First-principles data

1. amorphous hydrogenated silicon carbide (a-SiC:H) containing 42 at.% hydrogen (Si$_{40}$C$_{44}$H$_{60}$ model), one CH4 molecule: PBE0-D3(BJ) on r2SCAN+rVV10 geometries (remark: not checked against measurements; the glass is a bond-switching model) solution energy at the lowest site (from the free gas, negative if bound, median over 5 cells) 0.01 eV
2. a-SiO$_2$, one H2O molecule: rev-vdW-DF2 on r2SCAN+rVV10 geometries (remark: not checked against measurements; a learned potential made the glass) solution energy at the lowest site (from the free gas, negative if bound, median over 5 cells) -0.39 eV
3. a-SiOCN containing 11 at.% H (Si$_{40}$O$_{40}$N$_{18}$C$_{10}$H$_{14}$ cell), one CO molecule: PBE0-D3(BJ) on r2SCAN+rVV10 geometries (remark: not checked against measurements; the glass is a bond-switching model; for the intact gas, which may also react with the glass) solution energy at the lowest site (from the free gas, negative if bound, median over 5 cells) -0.38 eV
4. P-doped amorphous SiO2 (PSG) with eight Si atoms for every P atom (simulation cell Si$_{32}$P$_4$O$_{74}$), one NO molecule: rev-vdW-DF2 on r2SCAN+rVV10 geometries (remark: not checked against measurements; the glass is a bond-switching model; the search can miss sites where the gas takes an electron or reacts) solution energy at the lowest site (from the free gas, negative if bound, median over 5 cells) -0.26 eV
5. organosilicate glass (SiCOH) with CH3/Si = 2/3 (Si$_{27}$C$_{18}$O$_{45}$H$_{54}$ model), one triplet O2 molecule: r2SCAN on r2SCAN+rVV10 geometries (remark: not checked against measurements; the glass is a bond-switching model; the search can miss sites where the gas takes an electron or reacts) solution energy at the lowest site (from the free gas, negative if bound, median over 5 cells) -0.07 eV
6. a-SiBCN containing 8 at.% H (Si$_{28}$B$_{24}$N$_{54}$C$_8$H$_{10}$ cell), one H2O molecule: r2SCAN+rVV10 (remark: not checked against measurements; the glass is a bond-switching model; for the intact gas, which may also react with the glass) solution energy at the lowest site (from the free gas, negative if bound, median over 5 cells) -0.98 eV, solution energy at the lowest site with zero-point energy (from the free gas, negative if bound, median over 5 cells) -0.87 eV
7. a-Si$_4$O$_5$N$_2$, one He atom: r2SCAN+rVV10 (remark: not checked against measurements; a learned potential made the glass) solution energy at the lowest site (from the free gas, negative if bound, median over 5 cells) -0.04 eV, solution energy at the lowest site with zero-point energy (from the free gas, negative if bound, median over 5 cells) -0.02 eV
8. amorphous Si$_{36}$N$_{22}$C$_{28}$H$_{54}$ (SiCN:H, [H] = 39 at.%), one Xe atom: PBE0-D3(BJ) on r2SCAN+rVV10 geometries (remark: not checked against measurements; the glass is a bond-switching model) solution energy at the lowest site (from the free gas, negative if bound, median over 5 cells) -0.30 eV
9. amorphous SiO2 with one OH group to six Si (modelled as Si36O75H6), one HF molecule: r2SCAN+rVV10 (remark: not checked against measurements; the glass is a bond-switching model) solution energy at the lowest site (from the free gas, negative if bound, median over 5 cells) -0.73 eV, solution energy at the lowest site with zero-point energy (from the free gas, negative if bound, median over 5 cells) -0.64 eV
10. organosilicate glass (SiCOH) with one methyl group to each Si (modelled as Si22C22O33H66), one CO molecule: r2SCAN on r2SCAN+rVV10 geometries (remark: not checked against measurements; the glass is a bond-switching model) solution energy at the lowest site (from the free gas, negative if bound, median over 5 cells) -0.03 eV
11. amorphous organosilicate dielectric (SiCOH) with a CH$_2$ bridge fraction of 0.25 (model composition Si$_{32}$C$_{16}$O$_{48}$H$_{32}$), one N2 molecule: r2SCAN on r2SCAN+rVV10 geometries (remark: not checked against measurements; the glass is a bond-switching model) solution energy at the lowest site (from the free gas, negative if bound, median over 5 cells) -0.06 eV
12. a-Al$_2$SiO$_5$, one Ar atom: PBE0-D3(BJ) on r2SCAN+rVV10 geometries (remark: not checked against measurements; a learned potential made the glass; in some cells counted from a lower form of the glass) solution energy at the lowest site (from the free gas, negative if bound, median over 5 cells) 0.34 eV
13. BPSG (Si$_{28}$B$_6$P$_4$O$_{75}$ model, Si:B:P = 14:3:2), one He atom: rev-vdW-DF2 on r2SCAN+rVV10 geometries (remark: not checked against measurements; the glass is a bond-switching model) solution energy at the lowest site (from the free gas, negative if bound, median over 5 cells) -0.06 eV
14. a-Si$_2$N$_2$O, one H2O molecule: r2SCAN+rVV10 (remark: not checked against measurements; a learned potential made the glass; for the intact gas, which may also react with the glass) solution energy at the lowest site (from the free gas, negative if bound, median over 5 cells) -0.70 eV, solution energy at the lowest site with zero-point energy (from the free gas, negative if bound, median over 5 cells) -0.58 eV
15. a-AlN, one H2 molecule: PBE0-D3(BJ) on r2SCAN+rVV10 geometries (remark: not checked against measurements; a learned potential made the glass; for the intact gas, which may also react with the glass) solution energy at the lowest site (from the free gas, negative if bound, median over 5 cells) 0.40 eV
16. a-Ta$_3$N$_5$, one H2O molecule: PBE0-D3(BJ) on r2SCAN+rVV10 geometries (remark: not checked against measurements; a learned potential made the glass; for the intact gas, which may also react with the glass) solution energy at the lowest site (from the free gas, negative if bound, median over 5 cells) -0.53 eV
17. a-Ta$_2$O$_5$, one Ar atom: r2SCAN on r2SCAN+rVV10 geometries (remark: not checked against measurements; a learned potential made the glass) solution energy at the lowest site (from the free gas, negative if bound, median over 5 cells) 0.49 eV
18. a-SiOC (9 at.% C, H-free, Si$_{42}$C$_{10}$O$_{64}$ supercell), one CH4 molecule: rev-vdW-DF2 on r2SCAN+rVV10 geometries (remark: not checked against measurements; the glass is a bond-switching model) solution energy at the lowest site (from the free gas, negative if bound, median over 5 cells) -0.36 eV
19. non-crystalline sp² BN, one H2 molecule: r2SCAN+rVV10 (remark: not checked against measurements; the glass is a bond-switching model; for the intact gas, which may also react with the glass) solution energy at the lowest site (from the free gas, negative if bound, median over 5 cells) -0.16 eV, solution energy at the lowest site with zero-point energy (from the free gas, negative if bound, median over 5 cells) -0.11 eV
20. SiN:H (amorphous, H content 20 at.%, model Si$_{44}$N$_{62}$H$_{26}$), one CH4 molecule: r2SCAN on r2SCAN+rVV10 geometries (remark: not checked against measurements; the glass is a bond-switching model) solution energy at the lowest site (from the free gas, negative if bound, median over 5 cells) 0.62 eV
21. a-Al$_2$O$_3$, one N2 molecule: r2SCAN+rVV10 (remark: not checked against measurements; a learned potential made the glass; for the intact gas, which may also react with the glass) solution energy at the lowest site (from the free gas, negative if bound, median over 5 cells) 0.73 eV, solution energy at the lowest site with zero-point energy (from the free gas, negative if bound, median over 5 cells) 0.80 eV
22. a-Si$_3$N$_4$, one He atom: rev-vdW-DF2 on r2SCAN+rVV10 geometries (remark: not checked against measurements; a learned potential made the glass) solution energy at the lowest site (from the free gas, negative if bound, median over 5 cells) 0.14 eV
23. hydrogenated amorphous carbon with 36 atomic percent hydrogen (simulated as C$_{96}$H$_{54}$), one HF molecule: PBE0-D3(BJ) on r2SCAN+rVV10 geometries (remark: not checked against measurements; the glass is a bond-switching model) solution energy at the lowest site (from the free gas, negative if bound, median over 5 cells) -0.47 eV
24. a-Ga$_2$O$_3$, one He atom: r2SCAN+rVV10 (remark: not checked against measurements; a learned potential made the glass) solution energy at the lowest site (from the free gas, negative if bound, median over 5 cells) 0.10 eV, solution energy at the lowest site with zero-point energy (from the free gas, negative if bound, median over 5 cells) 0.15 eV